{"compound": "tetragonal Li2BaP2", "space_group": "No. 139", "method": "r2SCAN+rVV10", "volumetric mass density [g/cm^3]": 3.59, "energy relative to competing phases [meV/atom]": -30, "cohesive energy of the solid [eV atom⁻¹]": 3.52}
{"compound": "monoclinic Si2N2ICl", "space_group": "No. 7", "method": "r2SCAN+rVV10", "volumetric mass density [g/cm^3]": 3.46, "energy relative to competing phases [meV/atom]": 27, "cohesive energy of the solid [eV atom⁻¹]": 4.82}
{"compound": "cubic BaAu4Sn12", "space_group": "No. 204", "method": "r²SCAN", "volumetric mass density [g/cm^3]": 8.64, "energy relative to competing phases [meV/atom]": -9, "cohesive energy of the solid [eV atom⁻¹]": 3.46, "electronic density of states at the Fermi level N(E_F) [per eV per atom]": 0.33}
{"compound": "rhombohedral LuHBr2", "space_group": "No. 160", "method": "r2SCAN+rVV10", "volumetric mass density [g/cm^3]": 6.68, "energy relative to competing phases [meV/atom]": -33, "cohesive energy of the solid [eV atom⁻¹]": 4.14}
{"compound": "half-Heusler LiZnAs", "method": "r2SCAN+rVV10", "volumetric mass density [g/cm^3]": 4.81, "energy relative to competing phases [meV/atom]": -123, "cohesive energy of the solid [eV atom⁻¹]": 2.73, "observed": "density = 4.58 g/cm³ (zincblende)"}
{"compound": "orthorhombic YSeCl", "space_group": "No. 62", "method": "r2SCAN+D4", "volumetric mass density [g/cm^3]": 4.33, "energy relative to competing phases [meV/atom]": 2}
{"compound": "cubic Li2TlSb", "space_group": "No. 225", "method": "r²SCAN", "volumetric mass density [g/cm^3]": 6.45, "energy relative to competing phases [meV/atom]": 38, "cohesive energy of the solid [eV atom⁻¹]": 2.42}
{"compound": "trigonal LiSbSe2", "space_group": "No. 164", "method": "r2SCAN+D4", "volumetric mass density [g/cm^3]": 5.21, "energy relative to competing phases [meV/atom]": 22}
{"compound": "monoclinic BiS2", "space_group": "No. 12", "method": "r2SCAN+D4", "volumetric mass density [g/cm^3]": 6.24, "energy relative to competing phases [meV/atom]": 13}
{"compound": "monoclinic Li5TaO5", "space_group": "No. 12", "method": "r²SCAN", "volumetric mass density [g/cm^3]": 4.61, "energy relative to competing phases [meV/atom]": 4, "cohesive energy of the solid [eV atom⁻¹]": 5.26}
{"compound": "K2Ti(BO3)2", "space_group": "R-3m", "method": "r²SCAN", "volumetric mass density [g/cm^3]": 3.11, "energy relative to competing phases [meV/atom]": 3, "cohesive energy of the solid [eV atom⁻¹]": 5.97}
{"compound": "tetragonal TbAgS2", "space_group": "No. 113", "method": "r²SCAN", "volumetric mass density [g/cm^3]": 6.24, "energy relative to competing phases [meV/atom]": -16}